rhombohedral gadolinium orthogallate (space group #161)
functional: MACE-MPA-0 (machine-learned potential)
θD from elastic constants: 404.0 K

Y3FeSb (space group Pm-3m)
functional: r²SCAN
θD from elastic constants: 240.8 K

orthorhombic CdHg₃Rh₂ (space group #65)
functional: PBEsol
θD from elastic constants: 221.2 K

rhombohedral SbSc₂Sn (space group #166)
functional: LDA
θD from elastic constants: 245.0 K

orthorhombic CuGa₂Ni₂RuTa₂ (space group #21)
functional: HSE06
θD from elastic constants: 329.2 K

trigonal Li₂P₂PbSr (space group #164)
functional: PBEsol
θD from elastic constants: 311.2 K

tetragonal AlBeInSe₄ (space group #82)
functional: PBEsol
θD from elastic constants: 267.6 K

orthorhombic IrTi₅ (space group #65)
functional: PBEsol
θD from elastic constants: 354.6 K